Computed values

one argon atom introduced into the amorphous W$_2$N structure, in one cell, at the most stable site, with nearby atoms N 2.49, W 2.51, N 2.59, N 2.75, N 2.85, N 2.87, W 2.94, W 3.10, W 3.12, W 3.14 Å away; r2SCAN meta-GGA (remark: a most stable site has a host atom moved to another place, and a lower one may have been missed; a learned potential made the glass); vibration frequency of the softest of the three argon modes in a static host 197 1/cm; partial-Hessian vibrational frequency (only the Ar atom displaced, middle of three modes) 203 1/cm; highest of the three local vibrational mode (LVM) frequencies of Ar in the frozen host 319 1/cm
one argon atom introduced into the amorphous Ta$_4$N$_5$ structure, in one cell, at the highest saddle of the easiest endless path, with nearby atoms Ta 2.48, Ta 2.49, N 2.59, Ta 2.62, N 2.65, N 2.71 Å away; r2SCAN meta-GGA (remark: a learned potential made the glass; no mode is imaginary here, as the unstable one also moves the host); vibration frequency of the softest of the three argon modes in a static host 161 1/cm; partial-Hessian vibrational frequency (only the Ar atom displaced, middle of three modes) 258 1/cm; highest of the three local vibrational mode (LVM) frequencies of Ar in the frozen host 336 1/cm